| formula | space group | system | theory | remark | result |
|---|---|---|---|---|---|
| (11-20)-oriented LuTeH surface | P-6m2 | 3.9 Å film | HISS | - | IP 6.5 eV |
| (100)-oriented Ca<sub>4</sub>Pd<sub>2</sub>N surface | I4/mmm | 11.7 Å film | HSE | doubtful: it includes the strain energy of another functional's geometry | E<sub>surf</sub> 0.6 J m⁻² |
| C15 TaCr<sub>2</sub> | - | Mn atom occupying a Ta lattice site (Mn<sub>Ta</sub>), 1 in 8 | r²SCAN | - | unit cell dimension a 6.869 Å; ⟨d<sub>NN</sub>⟩ (dopant site, 16-fold coordination) 2.857 Å; volume change per atom -1.033 % |
| Zr4Ag3 | I4/mmm | - | PET-MAD-S 1.6 (machine-learned potential) | without LO-TO splitting | maximum zone-center phonon frequency (no LO-TO splitting) 200 cm-1 |
| Cu<sub>2</sub>CdSnS<sub>3</sub>Se | Cm | Bi atom occupying a Sn lattice site (Bi<sub>Sn</sub>), 1 in 4 | GGA-PBEsol | doubtful | total spin moment per cell 0.240 μB; max. atomic spin moment m<sub>s</sub> 0.026 μB |
| ScGe<sub>3</sub> | Cmcm | neutral N interstitial (N<sub>i</sub>), 32-atom cell, Sc-rich | GGA-PBEsol | - | defect formation energy 0.5 eV |
| HfZrSn<sub>2</sub>S<sub>8</sub> | C2/m | - | HSE | - | calculated largest gap near E<sub>F</sub> 1.184 eV; calculated electronic gap between occupied and empty levels 1.184 eV |
| (010)-oriented MgZnS<sub>2</sub> surface | Pnma | 7.3 Å film | LDA | doubtful: the cells may differ in a second way, such as a distortion that only some of them made, so their differences needn't come from the stated change | IP 6.5 eV |
| La<sub>2</sub>TaNbO<sub>8</sub> | P2 | - | HSE | - | calculated largest gap near E<sub>F</sub> 5.078 eV; calculated electronic gap between occupied and empty levels 5.078 eV |
| ZnPSeS<sub>2</sub> | - | neutral Se-on-S antisite (Se<sub>S</sub>) in a sheet, 30-atom cell | HSE | - | E<sub>vac</sub> − E<sub>CBM</sub> 3.5 eV |
| (110)-oriented TaNb<sub>4</sub>Mo<sub>5</sub> surface | P4/mmm | 9.0 Å film | r²SCAN | - | E<sub>surf</sub> 2.7 J m⁻² |
| Sr<sub>3</sub>CaAu<sub>2</sub>P<sub>2</sub> | Cm | - | GGA-PBEsol | doubtful: it relaxed to a cell whose proportions differ from the given one's by over 8% | m<sub>e</sub>* 0.41 mₑ |
| AgAlO2 | I-42d | (110) surface, 7.0 Å film | r²SCAN | - | IP 6.1 eV |
| TiVInC | P-3m1 | Zn atom occupying an In lattice site (Zn<sub>In</sub>), 1 in 8 | LDA | - | DOS within ~0.4 eV of E<sub>F</sub> 0.524 states/eV per atom |
| RhPd3As8 | R-3 | Au substituting for Pd, 1 in 6 | r²SCAN | - | substitutional energy 0.7 eV |
| B2 TiRu | Pm-3m | Nb substituting for Ti, 1 in 16 | r²SCAN | - | unit cell dimension a 3.073 Å; ⟨d<sub>NN</sub>⟩ (dopant site, 8-fold coordination) 2.672 Å; volume change per atom 0.557 % |
| Ba<sub>2</sub>SrGe<sub>6</sub> | Immm | - | PET-OMat-S (machine-learned potential) | - | bulk modulus B<sub>0</sub> 31 GPa |
| Mo3VTe8 | Pmm2 | - | r²SCAN+rVV10 | - | DOS within ~0.4 eV of E<sub>F</sub> 0.339 states/eV per atom; spin polarization near the Fermi level -11.90 %; max. atomic spin moment m<sub>s</sub> 1.243 μB |
| Li<sub>3</sub>IrO<sub>4</sub> | P-1 | K atom occupying a Li lattice site (K<sub>Li</sub>) (site 1 of 2), 1 in 18 | GGA-PBEsol | - | total spin moment per cell 0.000 μB; max. atomic spin moment m<sub>s</sub> 0.824 μB |
| potassium iododichloride | C2/c | - | HSE | - | ΔE<sub>f</sub> -1.2 eV atom⁻¹ |
| V<sub>3</sub>Mo<sub>3</sub>Sb<sub>2</sub> | R32 | Fe atom occupying a Mo lattice site (Fe<sub>Mo</sub>), 1 in 12 | GGA-PBEsol | - | DOS within ~0.4 eV of E<sub>F</sub> 0.672 states/eV per atom; spin polarization near the Fermi level 2.30 %; max. atomic spin moment m<sub>s</sub> 1.624 μB |
| (100)-oriented HfAgGe<sub>2</sub> surface | P4/nmm | 5.8 Å film | TASK | - | calculated E<sub>g</sub> 0.0 eV |
| In<sub>4</sub>Al<sub>3</sub>GaS<sub>6</sub>Se<sub>2</sub> | - | 2D form | r²SCAN | doubtful | reciprocal of the direction-averaged inverse hole effective mass 3.176 mₑ |
| ZrVO<sub>4</sub> | C2/m | neutral Ar interstitial (Ar<sub>i</sub>), 36-atom cell | HSE | - | largest displacement of a host atom 0.245 Å |
| Hf<sub>6</sub>Ga<sub>2</sub>N | P-3m1 | - | rVV10 | - | volume 19 Å^3/atom |
| Mg<sub>2</sub>MnI<sub>6</sub> | - | 2D form | HSE | - | E<sub>vac</sub> − E<sub>CBM</sub> 2.9 eV |
| Cs2NiBrCl5 | I4mm | - | GGA-PBEsol | - | bulk modulus B<sub>0</sub> 12 GPa |
| Ti3CoS6 | R-3 | - | r²SCAN+rVV10 | - | DOS within ~0.4 eV of E<sub>F</sub> 0.507 states/eV per atom |
| FeRuPd<sub>6</sub>Ni<sub>4</sub> | C2/m | - | r²SCAN | - | calculated E<sub>g</sub> 0.0 eV |
| Cs<sub>4</sub>SnPb<sub>3</sub>Br<sub>12</sub> | I4/m | - | mBEEF | - | calculated E<sub>g</sub> 1.9 eV |
| GeSbTe<sub>3</sub> | R3m | - | LDA | - | DOS within ~0.2 eV of E<sub>F</sub> 0.525 states/eV per atom |
| Mg<sub>2</sub>HfSnO<sub>6</sub> | R3 | Lu atom occupying a Hf lattice site (Lu<sub>Hf</sub>), 1 in 4 | GGA-PBEsol | - | calculated largest gap near E<sub>F</sub> 3.607 eV; calculated electronic gap between occupied and empty levels 0.000 eV |